Calculated properties

Task: estimate the PET-OMat-S (machine-learned potential) result for the point defect C_Al^0 in Al1 C2 W1 in P3m1, trigonal (36-atom cell, chemical potentials of the pure elements).
Answer: formation energy 4.01 eV

Q: What does hybrid DFT (HSE06) give for BeZnSn2As4 in I-4?
A: The formation energy is -0.26 eV/atom.

Task: estimate the DFT (PBEsol) result for Mo2 V1 in I4/mmm, tetragonal.
Answer: calculated band gap 0.00 eV

Q: What does hybrid DFT (HSE06) give for a (11-20)-oriented surface of C1 Hf1 Nb1 S1 in P-6m2, hexagonal (5.0 Å thin film) (remark: doubtful: it includes the strain energy of another functional's geometry)?
A: The surface energy is 2.21 J/m2.

Task: estimate the r²SCAN+SOC result for the point defect Ge_Si (next to 3 Ni and 6 Ti) in Ni1 Si1 Ti1 in P-62m, hexagonal (on 1 of 9 sublattice sites).
Answer: density of states within about 0.4 eV of the Fermi level 0.601 states/eV per atom

Q: What does DFT (PBEsol) give for a (111)-oriented surface of L12 TiAl3 (9.1 Å thin film)?
A: The work function is 4.43 eV.

Q: What does r²SCAN-L give for CsNaHgF6 in P312?
A: The density of states within about 0.4 eV of the Fermi level is 0.621 states/eV per atom.

Q: What does SevenNet-l3i5 (machine-learned potential) give for B2 Co1 Fe1 La1 in I-4m2, tetragonal?
A: The bulk modulus is 102 GPa.

Q: What does DFT (r2SCAN) give for Mg4Si3GeP2As6 in P1?
A: The volume is 23.0 Å³/atom.

Task: estimate the DFT (r2SCAN) result for the point defect Ag_Ir in Ir1 Mn1 Pt2 in P4/mmm, tetragonal (on 1 of 8 sublattice sites).
Answer: density of states within about 0.4 eV of the Fermi level 0.731 states/eV per atom, spin polarisation near the Fermi level 1.29 %, net spin moment of the cell 0.647 μB and largest spin moment on one atom 3.923 μB

Task: estimate the hybrid DFT (HSE06) result for the point defect In_Ga^0 in Ga1 In2 N3 in P31m, trigonal (supercell size: 36 atoms).
Answer: calculated widest gap near the Fermi level 1.194 eV and calculated gap between filled and empty levels 1.194 eV

Q: What does r²SCAN+SOC give for the (10-10) surface of Ti6PtTe2 in P-62m (12.5 Å film)?
A: The work function is 3.77 eV.

Task: estimate the DFT (r2SCAN) result for a (010)-oriented surface of Au5 Sn1 Y6 in Cmmm, orthorhombic (15.2 Å thin film).
Answer: work function 3.42 eV

Q: What does hybrid DFT (HSE06) give for the point defect Ta_Cd in hexagonal CdTe (on 1 of 18 sublattice sites)?
A: The net spin moment of the cell is 3 μB and the largest spin moment on one atom is 1.354 μB.

Q: What does DFT (r2SCAN) give for a (110) film of RuPtP (about 8 Å thick, with Au for the outermost Pt)?
A: The work function is 4.69 eV.

Task: estimate the PET-OMat-S (machine-learned potential) result for a (001)-oriented surface of Ag1 Cu8 Pt3 in C2/m, monoclinic (12.8 Å thin film) (remark: doubtful: the cells may differ in a second way, such as a distortion that only some of them made, so their differences needn't come from the stated change).
Answer: surface energy 1.48 J/m2

Task: estimate the rev-vdW-DF2 result for a (100)-oriented surface of Al1 Au2 Ca1 Ga1 in P4/nmm, tetragonal (4.3 Å thin film) (remark: doubtful).
Answer: density of states within about 0.2 eV of the Fermi level 0.473 states/eV per atom

Task: estimate the DFT (PBEsol) result for the point defect V_Mo^0 (site 1 of 2) in Al2 C3 Mo2 Ti3 in R3m, rhombohedral (40-atom cell, chemical potentials of the pure elements).
Answer: formation energy 3.34 eV

Task: estimate the HISS+SOC result for the (010) surface of In2Al3P3As2 in Cm (8.1 Å film).
Answer: electron affinity 3.88 eV

Task: estimate the DFT (r2SCAN) result for a slab model of the (100) surface of Rh1 Sr1 Zn1 (approximately 9 Å thick, indexed in the ordered unit cell, with Co on the outermost Rh sites) (remark: doubtful).
Answer: density of states within about 0.2 eV of the Fermi level 0.442 states/eV per atom

Task: estimate the DFT (PBEsol) result for a (110)-oriented surface of Al1 Ti2 W1 in P4/mmm, tetragonal (4.6 Å thin film).
Answer: density of states within about 0.2 eV of the Fermi level 1.315 states/eV per atom

Task: estimate the BEEF-vdW result for Sb substituting for S (next to 3 Nb) in a sheet of NiNb2S4Se2 (1 in 12).
Answer: density of states within about 0.4 eV of the Fermi level 0.289 states/eV per atom

Task: estimate the DFT (PBEsol) result for Mg1 Sb4 Sr4 Zn1 in Cm, monoclinic.
Answer: hole mass (harmonic mean over directions) 0.286 m_e, shear modulus (Hill average) 19.80 GPa, Young's modulus (Hill average) 49.89 GPa, highest zone-centre vibration of the computed cell 265.2 cm⁻¹, energy of mixing from Sr2MgSb2 and Sr2ZnSb2 in the Cmc21 structure 3.750 meV/atom and Poisson's ratio (Hill average) 0.260

Q: What does DFT-LDA give for MgCu2O3 in Pmmn (remark: doubtful: the cell isn't fully relaxed)?
A: The density of states within about 0.4 eV of the Fermi level is 0.344 states/eV per atom.

Task: estimate the N12 result for Ag2 Ba2 Co1 O2 Se2 in I4/mmm, tetragonal.
Answer: net magnetic moment 0.24 μB/atom

Task: estimate the DFT (PBEsol) result for Mg1 Rh5 Ti4 in P4/mmm, tetragonal.
Answer: density of states within about 0.2 eV of the Fermi level 0.943 states/eV per atom

Task: estimate the AM05 result for the point defect Y_Au in face-centered cubic Au (on 1 of 27 sublattice sites) (remark: doubtful: it includes the strain energy of another functional's geometry).
Answer: substitution energy -2.24 eV

Task: estimate the MACE-MPA-0 (machine-learned potential) result for A15 Ta3Pt.
Answer: volume 17.1 Å³/atom

Q: What does DFT (r2SCAN) give for an atomically thin sheet of Br4 Cr1 Li1?
A: The electron affinity is 5.39 eV.

Q: What does hybrid DFT (HSE06) give for the point defect Co_As (8-fold site) in As2 Nb1 in C2/m, monoclinic (on 1 of 24 sublattice sites)?
A: The substitution energy is 3.60 eV.

Task: estimate the hybrid DFT (HSE06) result for the point defect O_F in Cs1 F6 I1 in R-3, rhombohedral (on 1 of 18 sublattice sites).
Answer: substitution energy 1.97 eV

Q: What does r²SCAN+rVV10 give for a sheet of HfZrS2Te2?
A: The ionization energy is 5.13 eV.